4H-CSi, interstitial O diffusion, charge state -2 by CCSD(T) embedded in RPA+ (remark: HSE06's own value at that k-point differs by 0.71 eV from that with the cell's usual sampling, so the defect's levels disperse or its state differs; The region's orbitals weren't clearly set apart from the rest in both structures, so the two regions may not be alike; this method missed its lab check) => E_mig (within the (0 0 1) plane) 3.04 eV
rutile GeO2 [P4_2/mnm], interstitial As diffusion, charge state +3 by HSE06 => Em along [0 1 0] 1.83 eV
wurtzite AlN [P6_3mc], diffusion of Al-site Hf via Al vacancies, charge state -2 by r2SCAN => E_mig for 3D diffusion 2.92 eV, highest transition state energy for dopant hopping 1.11 eV
monoclinic HfO2 [P2_1/c], interstitial Ti diffusion, charge state +2 by HSE06 (remark: If the spin changes on the way, to 2 unpaired electrons, the barrier in r2SCAN could be as low as 2.66 eV; If the spin changes on the way, to 2 unpaired electrons, the barrier in HSE06 could be as low as 2.61 eV) => Em along [1 0 1] 2.83 eV
anatase O2Ti [I4_1/amd], diffusion of Ti-site Al via Ti vacancies, charge state -5 by HSE06 (remark: The guest and the vacancy have formal charges of one sign, so they may repel, and be kept together only by the definition) => E_mig within the (1 0 -1) plane 2.24 eV, highest transition state energy for dopant hopping 2.24 eV
C14H14AgN5O3 [P2/c], vacancy-mediated Ag self-diffusion, ion charge: 1, path: the easiest by HSE06 on a learned potential's paths => activation energy for migration 1.84 eV
AlAs, Ni migration by the interstitial mechanism, zinc-blende, charge 0 by r2SCAN => barrier to long-range migration in 3D 0.56 eV
Ga2O3 [C2/m], V migration by the interstitial mechanism, β-phase, charge +3, unpaired electrons: 2 by HSE06 (remark: In r2SCAN a form with the displaced host atom further from the guest, or the host further rearranged, lies up to 0.2 eV below the lowest compact form) => Em along [0 0 1] 0.72 eV
wurtzite OZn, interstitial La diffusion, charge state +3 by RPA+ on r2SCAN's orbitals (remark: In r2SCAN a form with the displaced host atom further from the guest, or the host further rearranged, lies up to 0.5 eV below the lowest compact form; this method missed its lab check) => barrier to long-range migration in 3D 1.34 eV
InP, He migration by the interstitial mechanism, zinc-blende, charge 0 by RPA+ on r2SCAN's orbitals => barrier to long-range migration in 3D 0.54 eV
bixbyite O3Sc2, interstitial Cl diffusion, charge state +1 by r2SCAN (remark: this method missed its lab check) => barrier to long-range migration in 3D 1.79 eV
BAs, Co migration by the interstitial mechanism, zinc-blende, charge 0, unpaired electrons: 1 by r2SCAN (remark: this method missed its lab check) => barrier to long-range migration in 3D 1.44 eV
galena (PbS), vacancy-mediated Pb self-diffusion, ion charge: 2, path: the easiest by r2SCAN+rVV10 on a learned potential's paths => activation energy for migration 1.80 eV
diamond-cubic Ge [Fd-3m], interstitial Mo diffusion, charge state 0 by HSE06 (remark: At the highest saddle the closed shell isn't the lowest electronic state; If the spin changes on the way, to 2 unpaired electrons, the barrier in r2SCAN in the smaller cell could be as low as 0.80 eV; If the spin changes on the way, to 4 unpaired electrons, the barrier in r2SCAN could be as low as 0.80 eV; If the spin changes on the way, to 4 unpaired electrons, the barrier in HSE06 could be as low as 0.87 eV) => E_mig for 3D diffusion 1.45 eV
monoclinic O2Zr [P2_1/c], diffusion of Zr-site Nb via Zr vacancies, charge state -3 by r2SCAN => Em along [0 0 1] 3.13 eV, highest transition state energy for dopant hopping 3.13 eV, two-dimensional migration barrier ΔEm in the (1 0 0) plane (upper limit) 3.25 eV, upper bound on the 3D migration barrier 4.07 eV
Pt [Fm-3m], He migration by the interstitial mechanism, fcc by r2SCAN => E_mig for 3D diffusion 0.03 eV
zinc-blende SZn [F-43m], interstitial Ni diffusion, charge state 0 by r2SCAN => E_mig for 3D diffusion 0.69 eV
zinc-blende SeZn [F-43m], interstitial Mg diffusion, charge state +2 by HSE06 => E_mig for 3D diffusion 0.81 eV
hexagonal BN [P6_3/mmc], interstitial Sn diffusion, charge state +2 by HSE06 => E_mig within the (0 0 1) plane 0.38 eV
rhombohedral AlLaO3, interstitial Ni diffusion, charge state +2 by r2SCAN (remark: At the highest saddle the closed shell isn't the lowest electronic state; If the spin changes on the way, to 2 unpaired electrons, the barrier in r2SCAN could be as low as 2.36 eV; If the spin changes on the way, to 2 unpaired electrons, the barrier in HSE06 could be as low as 2.08 eV; this method missed its lab check) => Em along [1 2 -1] 3.05 eV
wurtzite BeO [P6_3mc], interstitial B diffusion, charge state -1 by r2SCAN => E_mig within the (0 0 1) plane 0.82 eV, upper bound on the 3D migration barrier 1.25 eV
Al2O3, Hf migration by the interstitial mechanism, corundum, charge +4 by RPA+ on r2SCAN's orbitals (remark: 1 of the search's elastic bands or relaxations gave no result, which could hide a lower path; this method missed its lab check) => barrier to long-range migration in 3D 4.45 eV
diamond-cubic Si [Fd-3m], interstitial Sn diffusion, charge state +2 by HSE06 => E_mig for 3D diffusion 1.37 eV
hexagonal La2O3, interstitial K diffusion, charge state +1 by r2SCAN (remark: this method missed its lab check) => E_mig (within the (0 0 1) plane) 1.17 eV
rutile F2Mg, vacancy-mediated F self-diffusion, ion charge: -1, path: the easiest by r2SCAN on a learned potential's paths => activation energy for migration 0.76 eV
rutile O2Sn, interstitial Co diffusion, charge state +2, unpaired electrons: 3 by RPA+ on r2SCAN's orbitals (remark: this method missed its lab check) => Em along [0 0 1] 0.27 eV
bixbyite In2O3 [Ia-3], interstitial Mo diffusion, charge state +3, unpaired electrons: 3 by HSE06 (remark: At the lowest form or the saddle a carrier is only weakly bound, and spreads over much of the supercell) => E_mig for 3D diffusion 2.22 eV
cuprite Cu2O [Pn-3m], interstitial B diffusion, charge state -1 by r2SCAN (remark: The program warned of excitonic_instability at the lowest form or on the highest hop, so an electronic state may not be the lowest; The lowest form's or the saddle's largest moves, in the smaller cell and then in HSE06, add up to over 0.8 Å, so HSE06's value is less sure) => E_mig for 3D diffusion 2.01 eV
tetradymite (Bi2STe2) [R-3m], interstitial Bi diffusion, ion charge: 3, path: the easiest by r2SCAN+rVV10 on a learned potential's paths => activation energy for migration 1.20 eV
cubic BaO3Sn, vacancy-mediated O self-diffusion, ion charge: -2, path: the easiest by HSE06 on a learned potential's paths => activation energy for migration 0.79 eV
zinc-blende TeZn, interstitial Co diffusion, charge state +1, unpaired electrons: 2 by RPA+ on HSE06's orbitals (remark: The search reached its limit of time before it had tried every likely hop, so a lower path is likelier than usual; this method missed its lab check) => barrier to long-range migration in 3D 0.32 eV
ordered zinc-blende GeSi, interstitial Ar diffusion, charge state 0 by RPA+ on HSE06's orbitals => barrier to long-range migration in 3D 1.43 eV